an O vacancy with added 2 H near the interface of amorphous Al2O3 on bixbyite In2O3(001), 0.1 Å into the amorphous Al2O3 from interface 1 by DFT-r2SCAN (remark: one site in one model; one charge is only metastable; the passivant doesn't stay bonded at the defect; the defect moves or rebonds away from this site; includes a wider rearrangement of the stack; an unsure charge correction; its depth differs with its charge; the same calculation in HSE06 missed its lab check) -> (+4/+2) charge-transition level measured from the valence-band top of bixbyite In₂O₃ 2.19 eV
gas-phase reaction PH2(CF3) → PH2 + CF3 by a collision-limit estimate on r²SCAN-D4//PBE0-D3(BJ) (remark: not checked against measurements) -> upper limit of log10 k∞ (k∞ in s⁻¹) at 200 °C -12.2, upper limit of log10 k∞ (k∞ in s⁻¹) at 300 °C -6.9, upper limit of log10 k∞ (k∞ in s⁻¹) at 400 °C -3.2
hydrogenated amorphous carbon (a-C:H, 36 at.% H, C₉₆H₅₄ cell), one HF molecule by transition-state theory on r²SCAN on r²SCAN+rVV10 geometries (remark: not checked against measurements; the glass is a bond-switching model; may hold only below about 10^2 Pa; uncertain by an order of magnitude or more; a real film may be far more permeable) -> log10 of the permeation coefficient in mol/(m·s·Pa) (low-pressure limit, 25 °C, median of 5 cells) -29.2
PCl₃/(2×2)-O/Ru(0001) with a quarter monolayer of hcp-site O, adsorbed as the whole molecule, 0.99 per square nanometre by rev-vdW-DF2 (remark: at best metastable, as a reacted form is lower in r2SCAN+rVV10) -> min. d(P–Ru), adsorbate P to surface Ru 2.25 Å
a single Mo adatom on one layer of pseudomorphic Au on W(110) by transition-state theory on PBEsol with r²SCAN+rVV10's prefactor (remark: not checked against measurements; the added element's arrangement is assumed) -> k_hop per path along the easiest direction (T = 25 °C) 94000 s⁻¹, k_hop per path along the easiest direction (T = 100 °C) 2.8e+06 s⁻¹, k_hop per path along the easiest direction (T = 250 °C) 1.3e+08 s⁻¹, k_hop per path along the easiest direction (T = 400 °C) 1.1e+09 s⁻¹
monoclinic ZrO2 (P21/c), Te on O's site, on the O site with 4 Zr neighbours at a mean 2.21 Å, net spin 1 μB at charge +3 and 0 μB at charge +2, in a metastable form at charge +2 by DFT-r2SCAN (remark: it has rearranged away from the named sites; one charge is never the lowest (negative U); such values missed their lab check) -> reorganisation energy λ for q = +3, starting at the q = +2 equilibrium geometry 1.05 eV, S_HR in charge state +3, from the geometry of charge state +2 32, effective phonon energy ħΩ in charge state +3, along the +3/+2 configuration coordinate 27 meV, reorganisation energy λ for q = +2, starting at the q = +3 equilibrium geometry 1.20 eV, S_HR in charge state +2, from the geometry of charge state +3 37, effective phonon energy ħΩ in charge state +2, along the +3/+2 configuration coordinate 28 meV
α-quartz SiO2 (P3221), Ge on Si's site next to interstitial O, charge +1, spin 1/2, about C1 symmetry, nucleus: Si with 4 O at 1.60 to 1.63 Å, 4.71 Å from the atom with the most spin by DFT-HSE06 (remark: the isotropic part lacks core polarization) -> ²⁹Si isotropic hyperfine coupling constant -0.42 MHz, anisotropic ²⁹Si hyperfine constant b (A∥ = a + 2b) -0.29 MHz
isolated neutral Na–In diatomic system, lowest electronic state found, unrestricted calculation by scalar-relativistic ωB97M-V (remark: unlike r2SCAN's) -> number of unpaired electrons (n_α − n_β) at r = 0.4 Å 0.00, number of unpaired electrons (n_α − n_β) at r = 2.6 Å 0.00
(0001)-oriented α-Al₂O₃ with a hydroxylated surface, 15.3 bridge-bonded OH per nm², reaction O-H* + HfBr4 → O-HfBr3* + HBr (first ligand exchange), surface cell area 1.37 nm² by rev-vdW-DF2//r²SCAN+rVV10 (remark: not checked against measurements) -> binding energy before reaction (negative if bound) -2.41 eV, reaction energy ΔE, separated reactants → separated products -1.42 eV, reaction energy at the most stable site found, from separated reactants to separated products -1.72 eV, ΔE_rxn from the separated reactants to the adsorbed products, prior to desorption -1.87 eV, desorption energy of the gaseous product 0.45 eV
the aqueous reaction H2O + GeF3(SiH3) → GeF3(OH) + SiH4, undissociated molecules at 1 mol/L in pure water, no explicit solvent by DLPNO-CCSD(T)/CBS//B3LYP-D4 plus ωB97M-V/SMD solvation (remark: checked against only a few measurements) -> change in Gibbs energy on reaction at 25 °C 5.2 kJ/mol
AlMo₃ (Pm3̄n), Al-rich by 0.2 at.% by r²SCAN + dilute-defect thermodynamics (remark: this method missed its lab check on diffusion in compounds; a lower path may exist) -> total effective activation energy for diffusion by vacancy pairs (divacancies) at 300 °C, formation plus migration 8.69 eV
a-InGaZnO₄ (6.9 OH/nm²), Cl atom (in a molecule with no bond to the surface; accepting 2 H bonds from O) of intact adsorbed SiMe3Cl, at a coverage of 0.86/nm² by r²SCAN+rVV10 (remark: one small patch, and a learned potential made the glass; the surface is metastable, as it has a lower form; partly dissociated, with a bond stretched by over 18%; at best metastable, as a reacted form is lower) -> shortest H···acceptor distance among hydrogen bonds accepted from O 1.97 Å, perpendicular height above the outermost heavy atom of the adsorbate-free substrate 1.3 Å
m-HfO₂, Ti_Hf-V_O pair, charge 0, spin 1, on the O site with 3 Hf at a mean 2.08 Å, about C1 symmetry, nucleus: O with 4 Hf at 2.12 to 2.32 Å, 4.33 Å from the atom with the most spin by DFT-HSE06 -> l = 1 component of the spin population in the atom's PAW sphere 0.013 electrons
the gas-phase ion-pair formation e⁻ + AlCl(NiPr2) → Al(NiPr2)⁺ + Cl⁻ + e⁻ by PBE0-D3(BJ)//ωB97X-D3(BJ) (remark: not checked against measurements) -> thermodynamic threshold (T = 0 K) 7.14 eV
bare TiN(100), reaction [C2F3O2]* + Ru(tmm)(CO)3 → [C2F3O2]Ru(tmm)(CO)2* + CO (Ru(tmm)(CO)3 = tricarbonyl(trimethylenemethane)ruthenium) at a full inhibitor layer of CF3COOH (bound by CF3COOH → C2O2F3* + ½ H2; 5.6 per nm²), 1.78 nm² cell by rev-vdW-DF2//r²SCAN+rVV10 (remark: not checked against measurements; from a constrained structure, not a true saddle; its electronic state is in doubt) -> ΔE‡ (from the adsorbed state) 8.20 eV
one Mo atom on free-standing pristine monolayer 1H-WS2 by rev-vdW-DF2 on r²SCAN+rVV10 geometries (remark: the same calculation in r2SCAN+rVV10 missed its lab check; a lower state that displaces an atom of the sheet isn't counted) -> binding energy at the global-minimum site with respect to the free atom, positive if bound 0.98 eV